Calculated properties

compound & case & functional & remark & result \\
\hline
amorphous SiC:H with a hydrogen content of 42 at.% (simulation cell Si$_{40}$C$_{44}$H$_{60}$) & reaction Si-C + H2S → Si-SH + H-C of one molecule with one Si-C bond, at one 1.89 Å bond picked for a low product, with the attacked Si bonded to 4 C, and the leaving C to 1 H and 3 Si at angles of 84°, 113° and 116° to the bond, in the product & r2SCAN+rVV10 & the glass is a bond-switching model & Si–C distance for the scissile bond (attacked to departing atom) 3.45 Å; Si–S distance (attacked atom to the molecule's S) 2.18 Å; distance between the attacking molecule's sulfur and the transferring hydrogen 2.61 Å; d(C_leaving–H_transferred) 1.09 Å \\
a-SiOCN containing 11 at.% H (Si$_{40}$O$_{40}$N$_{18}$C$_{10}$H$_{14}$ cell) & reaction Si-C + HBr → Si-Br + H-C of one molecule with one Si-C bond, at one 1.88 Å bond picked as typical, with the attacked Si bonded to 2 O, 1 N and 1 C, and the leaving C to 2 H and 2 Si at angles of 106°, 106° and 129° to the bond, with the molecule beside it, before it reacts & r2SCAN+rVV10 & the glass is a bond-switching model & Si–C distance for the scissile bond (attacked to departing atom) 1.88 Å; Si–Br distance (attacked atom to the molecule's Br) 7.03 Å; distance between the attacking molecule's bromine and the transferring hydrogen 1.45 Å; d(C_leaving–H_transferred) 5.70 Å \\